Computed values

With r2SCAN+rVV10, we obtain for a-ZnO-WO3-GeO2-MgO (molar ratio 50:20:15:15) (remark: a learned potential made the glass) a mass density (ρ) of 5.621 g cm⁻³, a modulus of elasticity of 75.7 GPa, a mean coordination of the cations of 4.69, an average distance between bonded atoms of 1.941 angstrom and a formation energy per atom (E_form) of -2.01 eV atom⁻¹.

Calculations on amorphous Si69Ti25B6 oxide with r2SCAN+rVV10 (remark: a learned potential made the glass) yield a mass density (ρ) of 2.497 g cm⁻³, a modulus of elasticity of 61.9 GPa, a mean coordination of the cations of 4.07, an average distance between bonded atoms of 1.667 angstrom and a formation energy per atom (E_form) of -3.00 eV atom⁻¹.

Calculations on a-SiO2-La2O3-ZrO2-B2O3 (molar ratio 60.2:15.7:19.3:4.8) with r2SCAN+rVV10 (remark: a learned potential made the glass) yield a mass density (ρ) of 4.039 g cm⁻³, a modulus of elasticity of 73.0 GPa, a mean coordination of the cations of 5.11, an average distance between bonded atoms of 2.040 angstrom and a formation energy per atom (E_form) of -3.26 eV atom⁻¹.

Calculations on a-ZnO-Ga2O3 (molar ratio 87.6:12.4) with r2SCAN+rVV10 (remark: a learned potential made the glass) yield a mass density (ρ) of 5.361 g cm⁻³, a modulus of elasticity of 88.7 GPa, a mean coordination of the cations of 4.18, an average distance between bonded atoms of 1.961 angstrom and a formation energy per atom (E_form) of -1.65 eV atom⁻¹.

With r2SCAN+rVV10, we obtain for a-SiO2-P2O5-B2O3-ZrO2 (molar ratio 72:12.8:9.1:6.1) (remark: a learned potential made the glass) a mass density (ρ) of 2.390 g cm⁻³, a modulus of elasticity of 59.4 GPa, a mean coordination of the cations of 3.96, an average distance between bonded atoms of 1.603 angstrom and a formation energy per atom (E_form) of -2.78 eV atom⁻¹.

With r2SCAN+rVV10, we obtain for a-Te50S45Ge5 (remark: a learned potential made the glass) a mass density (ρ) of 4.335 g cm⁻³, a modulus of elasticity of 15.7 GPa, a mean coordination number ⟨r⟩ of 2.23, an average distance between bonded atoms of 2.494 angstrom and a formation energy per atom (E_form) of 0.0729 eV atom⁻¹.

With DFT (r2SCAN), we obtain for Cu71Si19Y10 metallic glass (remark: a learned potential made the glass) a mass density (ρ) of 7.177 g cm⁻³, an average distance between bonded atoms of 2.661 angstrom and a formation energy per atom (E_form) of -0.155 eV atom⁻¹.

Calculations on a-Se44.1Ge24As18Te13.9 with a learned potential yield a mass density (ρ) of 4.434 g cm⁻³, a number density n of 31.98 atoms/nm³ and an average coordination of 2.687.

With r2SCAN+rVV10, we obtain for a-SiO2-K2O-P2O5 (molar ratio 77.3:18.4:4.3) (remark: a learned potential made the glass) a mass density (ρ) of 2.237 g cm⁻³, a modulus of elasticity of 39.8 GPa, a mean coordination of the cations of 4.69, an average distance between bonded atoms of 2.112 angstrom and a formation energy per atom (E_form) of -2.80 eV atom⁻¹.

Calculations on a-SiO2-BaO-ZrO2 (molar ratio 90:5:5) with r2SCAN+rVV10 (remark: a learned potential made the glass) yield a mass density (ρ) of 2.554 g cm⁻³, a modulus of elasticity of 57.2 GPa, a mean coordination of the cations of 4.16, an average distance between bonded atoms of 1.736 angstrom and a formation energy per atom (E_form) of -3.00 eV atom⁻¹.

With a learned potential, we obtain for a-S85Si15 a mass density (ρ) of 1.786 g cm⁻³, a number density n of 34.19 atoms/nm³ and an average coordination of 2.305.

With DFT (r2SCAN), we obtain for Co69Nb17Si14 metallic glass (remark: a learned potential made the glass) a mass density (ρ) of 8.326 g cm⁻³, a mean coordination number ⟨r⟩ of 12.3, an average distance between bonded atoms of 2.581 angstrom and a formation energy per atom (E_form) of -0.0796 eV atom⁻¹.